| Crystal | System | Functional | Remark | Result |
|---|---|---|---|---|
| bare Ru(0001) | reaction [C8H17O3P]H* + Hf(NMe2)4 → [C8H17O3P]Hf(NMe2)3* + HNMe2 (Hf(NMe2)4 = tetrakis(dimethylamido)hafnium) at a full inhibitor layer of octylphosphonic acid (bound by OctPO3H2 → PC8H18O3* + ½ H2; 5.7 per nm²), less one molecule per cell,, 1.57 nm² cell, gas at 10 Pa | transition-state theory on r2SCAN+rVV10 | not checked against measurements; a lower path may exist; from a constrained structure, not a true saddle; the reference layer relaxed to a lower form; with estimated vibrations | Arrhenius activation energy of the reaction from the adsorbed state at 250 °C 5.31 eV; log10(ν / s⁻¹) of the reaction out of the adsorbed state at 250 °C 8.6; log10[k(250 °C)/s⁻¹] for the adsorbed precursor state reacting -42.6; base-10 logarithm of the reactive sticking coefficient, 250 °C -55.6 |
| OH-terminated amorphous HfO2 (6.7 OH nm⁻²) | reaction O-H* + Hf(NMe2)4 → O-Hf(NMe2)3* + HNMe2 (Hf(NMe2)4 = tetrakis(dimethylamido)hafnium) at a full inhibitor layer of pyrrole (bound by pyrrole + OH* → C4H4N* + H2O; 3.3 per nm²), less one molecule per cell,, cell footprint 1.19 nm², gas pressure set to 10 Pa | transition-state theory on r2SCAN+rVV10 | not checked against measurements; one patch of a glass that a learned potential made; the top may be a constrained point on the way into the layer; with estimated vibrations | Arrhenius activation energy of the reaction from the adsorbed state at 250 °C 0.20 eV; log10(ν / s⁻¹) of the reaction out of the adsorbed state at 250 °C 8.9; log10[k(250 °C)/s⁻¹] for the adsorbed precursor state reacting 7.0; log10 of the rate constant of the reverse reaction in s⁻¹ at 250 °C 1.5; base-10 logarithm of the reactive sticking coefficient, 250 °C -1.6 |
| clean W(110) | reaction Hf(NMe2)4 → C8H23HfN4* + H* (by C-H scission; Hf(NMe2)4 = tetrakis(dimethylamido)hafnium) at a full inhibitor layer of butylsilane (bound by SiH3(nBu) → SiC4H11* + ½ H2; 4.7 per nm²), cell footprint 1.48 nm², gas pressure set to 10 Pa | transition-state theory on rev-vdW-DF2//r2SCAN+rVV10 | not checked against measurements; with estimated vibrations | Arrhenius activation energy of the reaction from the adsorbed state at 250 °C 2.67 eV; log10[k(250 °C)/s⁻¹] for the adsorbed precursor state reacting -17.2; base-10 logarithm of the reactive sticking coefficient, 250 °C -32.2 |
| bare WC(0001), W termination | reaction HfCl4 → HfCl3* + Cl* at a full inhibitor layer of aniline (bound by aniline → C6H6N* + ½ H2; 3.4 per nm²), cell footprint 0.88 nm², gas pressure set to 10 Pa | transition-state theory on optB88-vdW//r2SCAN+rVV10 | not checked against measurements; the inhibitors move aside, over an unknown barrier; the layer has a lower form; with estimated vibrations | Arrhenius activation energy of the reaction from the adsorbed state at 250 °C 1.20 eV; log10[k(250 °C)/s⁻¹] for the adsorbed precursor state reacting 1.6; log10 of the rate constant of the reverse reaction in s⁻¹ at 250 °C -7.9; base-10 logarithm of the reactive sticking coefficient, 250 °C -7.4 |